Simulation summary

At the DFT (LDA) level, the (112̄0) surface plane of ordered In₀.₅Ga₀.₅As₀.₅Sb₀.₅ [P3m1, no. 156] (8.5 Å thick film) shows a theoretical band gap of 0.96 eV.